Simulation summary

PBEsol predicts that Mo7Ti in P4/mmm, tetragonal (-3% biaxial strain in the (001) plane, other dimensions held) has a density of states within about 0.2 eV of the Fermi level of 0.478 states/eV per atom, an energy relative to the unstrained cell of 57.44 meV/atom and a mean in-plane stress, positive in tension of -21.61 GPa.

r²SCAN gives GaZr2N in R3m, rhombohedral a density of states within about 0.2 eV of the Fermi level of 0.377 states/eV per atom, a mean Fermi velocity of 4.761 10⁵ m/s, a Drude plasma energy (mean over directions) of 3.940 eV, a Drude plasma energy (in the basal plane) of 4.346 eV, a Drude plasma energy (along c) of 2.966 eV and a resistivity times mean free path, ρλ (mean over directions) of 16.81 10⁻¹⁶ Ω m².

r²SCAN predicts that Rh3Cr in Pm-3m, cubic has a density of states within about 0.2 eV of the Fermi level of 1.008 states/eV per atom, a mean Fermi velocity of 4.821 10⁵ m/s, a spin polarisation near the Fermi level of 22.72 % and a largest spin moment on one atom of 2.866 μB.

HSEsol+SOC gives SnNiAuIn in P3m1, trigonal a density of states within about 0.2 eV of the Fermi level of 0.379 states/eV per atom and a mean Fermi velocity of 9.897 10⁵ m/s.